First-principles data

With PBEsol, we obtain for tetragonal perovskite PbTiO₃ (+1.2% uniaxial strain along [001]) (remark: doubtful: it relaxed to a cell whose proportions differ from the given one's by over 8%) an E_strain of 0.053 meV per atom and a uniaxial normal stress (compression negative) of 0.147 GPa.

With PET-OMAD-S (machine-learned potential), we obtain for hexagonal Ti₄CdAlC₂ (P6̄m2) (+1.6% biaxial strain in the (10-10) plane) an E_strain of 5.470 meV per atom and an average in-plane stress (tensile positive) of 3.802 GPa.

With PET-MAD-S 1.6 (machine-learned potential), we obtain for Nb5Si3 (P63/mcm) (-1% biaxial strain in the (11-20) plane) an E_strain of 3.309 meV per atom and an average in-plane stress (tensile positive) of -3.300 GPa.

With MACE-MPA-0 (machine-learned potential), we obtain for Ni2SiGe (Pmc21) (-2.25% uniaxial strain along [010]) an E_strain of 2.083 meV per atom and a uniaxial normal stress (compression negative) of -2.230 GPa.

Calculations on hexagonal MoSSe (P6₃mc) (+1.6% uniaxial strain along [1-100]) with PET-OMat-S+D3(BJ) (machine-learned potential) yield an E_strain of 2.509 meV per atom and a uniaxial normal stress (compression negative) of 2.722 GPa.

Calculations on orthorhombic ordered W₀.₇₅Mo₀.₂₅Se₂ (Pmm2) (-2% biaxial strain in the (010) plane) with GFN1-xTB (tight binding) yield an E_strain of 9.178 meV per atom and an average in-plane stress (tensile positive) of -4.016 GPa.

Calculations on monoclinic AgBiO₂ (C2/m) (+2.4% uniaxial strain along [001], other dimensions held) with PBEsol yield an E_strain of 1.884 meV per atom and a uniaxial normal stress (compression negative) of 1.614 GPa.

With LDA, we obtain for rhombohedral ordered Ge₀.₂₅Si₀.₇₅ (R3m) (-1.5% biaxial strain in the (0001) plane) an E_strain of 6.344 meV per atom and an average in-plane stress (tensile positive) of -3.454 GPa.

Calculations on orthorhombic Zn₂CdO₃ (Cmc2₁) (+3% biaxial strain in the (001) plane, other dimensions held) with PBE yield an E_strain of 19.12 meV per atom and an average in-plane stress (tensile positive) of 7.016 GPa.

With rigid-ion Morse (force field), we obtain for tetragonal SrTiO₃ (-2% biaxial strain in the (001) plane) (remark: doubtful) an E_strain of 8.261 meV per atom and an average in-plane stress (tensile positive) of -5.673 GPa.

Calculations on trigonal Fe₈PtNi₃ (P3̄m1) (+1.5% uniaxial strain along [0001], other dimensions held) with MACE-MPA-0 (machine-learned potential) yield an E_strain of 2.300 meV per atom and a uniaxial normal stress (compression negative) of 3.953 GPa.

Calculations on monoclinic ordered Ta₀.₇₅Nb₀.₂₅NO (Cm) (+3% biaxial strain in the (001) plane, other dimensions held) with PBEsol yield an E_strain of 37.47 meV per atom and an average in-plane stress (tensile positive) of 14.13 GPa.

With PET-OMat-S (machine-learned potential), we obtain for monoclinic ordered GaAs₀.₅P₀.₅ (Cm) (+2% uniaxial strain along [001], other dimensions held) an E_strain of 4.228 meV per atom and a uniaxial normal stress (compression negative) of 2.944 GPa.

With r²SCAN, we obtain for orthorhombic RuCo₂NiSi₈ (Pmmm) (+0.75% biaxial strain in the (001) plane) (remark: doubtful) an E_strain of 1.217 meV per atom.

With r²SCAN+D3(BJ), we obtain for trigonal TaMo₃S₅Se₃ (P3m1) (+2% biaxial strain in the (0001) plane) an E_strain of 11.62 meV per atom and an average in-plane stress (tensile positive) of 4.872 GPa.

With PBE, we obtain for tetragonal BaPbTi₂O₆ (P4/mmm) (+2% biaxial strain in the (110) plane) an E_strain of 10.15 meV per atom and an average in-plane stress (tensile positive) of 6.253 GPa.